Computed values

Crystal & Space group & Case & Theory & Result \\
\hline
antifluorite Be2Si & - & - & r2SCAN & volume 12.3 Å³/atom \\
GeInSe & R-3m & - & HSE06+D3 & theoretical band gap 0.78 eV \\
rutile GeO2 & - & carriers: electrons & PBEsol, with the gap widened to HSE06's & electronic permittivity with the gap widened to HSE06's 3.9; static permittivity with the gap widened to HSE06's 14.0 \\
ordered NaSn0.5Ge0.5Br3 & R3 & - & DD-r2SCANH with spin-orbit coupling & theoretical band gap 3.92 eV \\
BaCu2O4 & Cmmm & temperature: 900, bands: hse06, carriers: electrons, doping: 19 & AMSET without the carriers' screening of phonons (r2SCAN's bands fitted to HSE06's, with spin-orbit coupling) & Seebeck coefficient with 10¹⁹ electrons per cm³ at 900 K by AMSET -523 μV/K; peak power factor with electrons at 900 K by AMSET 4.7 μW/(cm K²); peak power factor with electrons at 900 K by AMSET along the best axis 9.9 μW/(cm K²); ratio of the best axis's peak power factor with electrons at 900 K by AMSET to the worst axis's at that doping 63.4; peak figure of merit with electrons at 900 K for an assumed lattice 0.36 \\
SrTiO3 & R-3c & - & HSE06 & net magnetic moment 0.00 μB/atom \\
PtSi2(110) & Fm-3m & - & r2SCAN & work function 4.76 eV \\
BaLa2WO7 & P21/c & - & r2SCAN+rVV10 & shear modulus 57 GPa; Young's modulus 146 GPa \\